Simulation summary

## O-doped wurtzite Al0.75Sc0.25N with O on 6.25% of anion sites and charge-compensating vacancies on 2.08% of cation sites, 0 GPa, Al35Sc12N45O3 quasirandom supercell, single configuration
DFT-LDA results
remark: not checked against measurements
unit-cell parameter a: 3.203 Å
c: 4.947 Å

## organosilica glass (SiCOH) with Si:CH3 = 3:1 (model composition Si30C10O55H30), reaction Si-CH3 + NH3 → Si-NH2 + CH4 of one molecule with one Si-CH3 bond, one bond chosen as representative, 1.83 Å long, coordination 3 O + 1 C at the attacked Si and 3 H + 1 Si at the leaving C, angles to the bond at that C 109°, 111°, 112°
PBE0-D3(BJ) on r²SCAN+rVV10 geometries results
remark: the glass is a bond-switching model
calculated Γ-point band gap of the cell before the molecule is introduced: 7.95 eV
calculated Eg(Γ) of the cell in the reactant complex: 6.71 eV
calculated Eg(Γ) at the transition state: 6.19 eV
calculated cell bandgap at the Γ point after the reaction: 7.17 eV

## gas-phase ion-pair formation e⁻ + NsBu2 → CH3CH2CH(CH3)NC(CH3)CH2CH3⁺ + H⁻ + e⁻, parent molecule: di-sec-butylaminyl radical
PBE0-D3(BJ)//ωB97X-D3(BJ) results
remark: not checked against measurements
thermochemical onset at 0 K: 8.45 eV

## free-standing 2H-MoTe2 monolayer with an Te interstitial inside the layer
HSE results
remark: the same atoms are lower as another defect; not checked against measurements
binding energy of the free neutral atom to the sheet (positive if bound): -1.14 eV

## copper dialuminide (CuAl2) [#140], point defect V_Cu^{0}, reference state for the removed atom: pure Cu
PBEsol on rescaled r²SCAN geometries results
remark: not checked against measurements
E_form: 1.1 eV

## rhodium silicide (RhSi) [#62], (111)-oriented surface, outer planes as cut: Rh/Si2/Rh/Si at depths of 0.0/0.1/0.3/0.4 Å, axes: 5.6 × 3.1 × 6.4 Å
optB88-vdW//rev-vdW-DF2 results
remark: not checked against measurements
γ_surf: 2.1 J/m^2

## amorphous In-Ga-Zn-O (In:Ga:Zn = 4:1:1), Ga atom (bonded to 5 O; 3.75 Å from the defect) at an O vacancy (charge +2; the missing O was bonded to 3 In and 1 Ga; nearest metals Ga at 2.1 Å, In at 2.5 Å, In at 2.5 Å, In at 2.6 Å and Zn at 2.8 Å)
LAK on r²SCAN geometries results
remark: such values missed their lab check; a learned potential made the glass
NQCC C_Q for Ga-71: 7.6 MHz

## amorphous In-Ga-Zn oxide (In:Ga:Zn = 4:2:3), H atom (of a hydroxyl; nearest O at 0.971 and 2.55 Å; its O has In at 2.22 Å (which has 6 O), In at 2.29 Å (6 O), In at 2.36 Å (7 O)) at interstitial H (charge +1; as a hydroxyl; nearest metals In at 2.7 Å, Ga at 2.7 Å, In at 2.8 Å, In at 2.8 Å and Ga at 3.2 Å)
HSE06 on r²SCAN geometries results
remark: such values missed their lab check, which had only other elements; a learned potential made the glass
²H quadrupolar coupling constant (C_Q): 0.288 MHz
asymmetry ηQ of the quadrupole coupling tensor: 0.03

## added Tl atom in a-SiCN:H (H content 39 at.%), charge state q = +3, electron chemical potential at midgap, average over the cells' most stable sites
r²SCAN results
remark: not checked against measurements; the glass is a bond-switching model
solution energy referenced to bulk Tl: 6.08 eV
solution energy referenced to the isolated Tl atom: 4.00 eV

## bare Ru(0001) slab, reaction HfCl4 → HfCl3* + Cl* at a full inhibitor layer of (dimethylamino)trimethylsilane (bound by SiMe3(NMe2) → SiC5H14N* + ½ H2; 1.9 per nm²), surface cell area 1.57 nm², p = 10 Pa
transition-state theory on rev-vdW-DF2//r²SCAN+rVV10 results
remark: not checked against measurements; from a constrained structure, not a true saddle; the inhibitors move aside, over an unknown barrier; the top may be a constrained point on the way into the layer; with estimated vibrations
lg(r_net / s⁻¹) per site, competing pathways excluded, T = 150 °C: -5.8
lg(r_net / s⁻¹) per site, competing pathways excluded, T = 250 °C: -4.6
lg(r_net / s⁻¹) per site, competing pathways excluded, T = 350 °C: -3.9

## the gas-phase reaction Hf(CH3)2Cp2 + cyclo[NHSiH2NHSiH2] → Hf(NHSiH2NHSiH2(cyclo[CHCHCHCHCH]))(CH3)2Cp, second reactant: a molecular model of a silazane ring of two Si; surface modeled: silicon nitride
PW6B95-D3(BJ)//ωB97X-D3(BJ) results
remark: not checked against measurements; the new group bends back onto the metal, which a surface may not allow; a structure keeps a stray imaginary mode
enthalpy change of the reaction at 298 K: 20.6 kJ mol⁻¹

## fragmentation of NiF into nickel and fluorine atoms in the vapor phase
B2GP-PLYP-D3(BJ)//ωB97X-D3(BJ) results
remark: not checked against measurements
bond strength (BDE, 0 K): 4.33 eV

## T-phase (P42/nmc) Hf0.5Zr0.5O2 (101) film with 5 layers of metal ions and vacuum on both sides, hkl relative to a 3.6 Å × 3.6 Å × 5.2 Å cell, alternating Hf and Zr cation planes, each surface covered with 4 H2O per 45 Å² cell
PBEsol on r²SCAN+rVV10 geometries results
remark: the same calculation in r2SCAN+rVV10 missed its lab check; it may have no barrier to the lower form; only metastable
γ_surf (mean of both faces, relative to the crystal and free H2O at 0 K): -0.3 J/m^2
mean H2O uptake energy per molecule, relative to the adsorbate-free film (negative if downhill): -1.095 eV

## gaseous AlCl2(OMe)
PBE0-D3(BJ) results
electric dipole moment: 1.70 D
highest occupied molecular orbital eigenvalue, ε_HOMO: -8.69 eV
calculated E_gap (HOMO-LUMO): 7.54 eV
zero-point correction: 119.7 kJ mol⁻¹
S°_298: 363 J/(mol K)
harmonic frequency of the mode with the highest IR intensity: 1229 cm-1

## amorphous SiO2 with 4.1 OH per nm², band of the O-C stretch of CH3 bonded to O (mixed with the skeletal bend at Si bonded to C and three O; Si-O stretch of O bonded to C and Si; the higher in wavenumber of 2 such; one mode per cell) at the reacting site after the step O-H* + SiPh(OMe)3 → O-SiPh(OMe)2* + MeOH, 1.5 nm² cell
rev-vdW-DF2 results
remark: one small patch, and a learned potential made the glass; the product may have lower forms
mean bond distance of the stretching bonds: 1.433 Å

## α-alumina [#167], point defect Ge_Al, charge 0, spin 1/2, about C3 symmetry, nucleus: O with 3 Al at 1.84 to 1.96 Å and 1 Ge at 1.97 Å, 1.97 Å from the atom with the most spin, mean of 3 alike
PBEsol on HSE06 geometries results
remark: this charge is never the stable one
isotropic hyperfine interaction with the oxygen-17 nucleus: -122 MHz
anisotropic ¹⁷O hyperfine coupling constant b (A∥ = a + 2b): -19.1 MHz
¹⁷O quadrupole coupling constant: 2.46 MHz
atomic spin population (Voronoi partitioning): 0.120 electrons

## C_O in the W(110)/a-SiO2/W(110) stack with 1.8 excess O per nm², distance to the outermost electrode plane 1.2 Å, interface 1, neighbours: 1 Si, 2 W, sheet density 8.8×10¹³ cm⁻²
GGA-PBEsol results
remark: one site in one model; only its sign was checked against measurements
change in the barrier to electrons at the gate electrode (positive when the effective work function goes up): 0.07 eV

## surface reaction cyclo[C(CH2CH3)(SiI3)CHCHCHCH](ads) → EtCp(ads) + SiI3(ads) on Si-terminated IrSi(011) (b < a < c setting)
rev-vdW-DF2 results
remark: this method missed its lab check
Ea from the adsorbed reactant: 1.06 eV
TS energy vs. gas-phase reactant: -0.85 eV

## fluorine incorporated interstitially at the boundary between (101) twins in the C54 phase of TiSi2, 1.24 solute atoms per nm², with a the shortest axis and c the longest
r²SCAN results
min. F-Si interatomic distance, d_min: 1.69 Å
min. F-Ti interatomic distance, d_min: 2.21 Å
Bader charge of the F solute: -0.98 e
expansion normal to the boundary relative to the clean boundary: 0.13 Å

## β-Si3N4(0001) with 6.0 × 10¹⁴ cm⁻² OH and 6.0 × 10¹⁴ cm⁻² NH, reaction O-H* + Ru(dmbd)(CO)3 → O-Ru(CO)3(dmbd·H)* (Ru(dmbd)(CO)3 = tricarbonyl(2,3-dimethylbutadiene)ruthenium), slab cell with a surface area of 1.50 nm²
ωB97M-V//r²SCAN+rVV10 results
remark: r2SCAN+rVV10 missed its lab check on barriers; the saddle may be that of another motion; the slab has a lower form
Ea from the adsorbed state: 1.23 eV
TS energy relative to separated reactants: 0.52 eV

## Cu2O(100) at a bridging OH coverage of 5.6 nm⁻² (a proxy for the native oxide on Cu) versus amorphous SiO2 at a surface OH coverage of 4.1 nm⁻², initial uptake of MoCl5 after the inhibitor butylphosphonic acid (100 Pa; a layer with a one-molecule gap in each cell wherever it stays), precursor pressure of 10 Pa
transition-state theory on HSE06-D3(BJ)//r²SCAN+rVV10 (no better than guessing on published processes) results
remark: r2SCAN+rVV10 missed its lab check on sticking probabilities; first steps on ideal surfaces, not a film's selectivity; one patch of a glass that a learned potential made; the slab has a lower form; this approach missed its lab check on selectivity; uptake on oxidised Cu is rough
log₁₀ of the uptake selectivity ratio, oxidized Cu over SiO2, at 250 °C: -8.5
log₁₀ of the uptake selectivity ratio, oxidized Cu over SiO2, at 400 °C: -6.8
log₁₀ of the uptake selectivity ratio, oxidized Cu over SiO2, at 550 °C: -5.6

## gas-phase dissociative electron attachment e⁻ + SiH2(NMe2) → SiH(NMe2) + H⁻
CCSD(T)//ωB97X-D3(BJ) results
remark: not checked against measurements
thermochemical onset at 0 K: 1.38 eV

## reaction 1/2 Co2(CO)8(g) + 4 SiH2I2(g) → CoSi2(s) + 2 SiI4(g) + 4 CO(g) + 4 H2(g)
rev-vdW-DF2 results
remark: this method missed its lab check, putting depositions too far uphill
ZPE-uncorrected reaction energy (electronic energies only): 1.44 eV
reaction Gibbs energy at 200 °C with all gaseous species at partial pressures of 1 bar: -1.91 eV
reaction Gibbs energy at 300 °C with all gaseous species at partial pressures of 1 bar: -2.53 eV
reaction Gibbs energy at 400 °C with all gaseous species at partial pressures of 1 bar: -3.16 eV

## gas-phase reaction SnH3Ph → SnH2 + C6H6
transition-state theory on PBE0-D3(BJ) results
remark: not checked against measurements
common logarithm of the unimolecular rate coefficient in the high-pressure limit (s⁻¹), 200 °C: -9.9
common logarithm of the unimolecular rate coefficient in the high-pressure limit (s⁻¹), 300 °C: -5.9
common logarithm of the unimolecular rate coefficient in the high-pressure limit (s⁻¹), 400 °C: -3.1